First-principles data

## Cu (Fm-3m), kink in the step along [1-10] on the (110) surface, unreconstructed, from the vicinal (15 17 -3) surface with kinks 7.6 Å apart and terraces 9.5 Å wide
RPBE on rescaled PBEsol geometries results
remark: the same calculation in r2SCAN+rVV10 missed its lab check; not converged with the slab's thickness or the k-mesh
mean thermal kink spacing x_0 (independent-kink estimate, 25 °C): 33 nm

## polar orthorhombic HfO2 (space group 29) with cation-site Ba at 6.25% and compensating O vacancies on 3.12% of the O sublattice, epitaxially strained to the (001) plane of the polar phase at -2% biaxial strain, in its own lowest-energy orientation, single Hf30Ba2O62 SQS
HSE06 on r²SCAN+rVV10 geometries results
remark: not checked against measurements
highest occupied electronic level measured from that of the polar Pca2_1 film, with energies lined up at the anions: -0.08 eV
conduction band minimum relative to that of the polar Pca21 film (aligned at the anions): -0.08 eV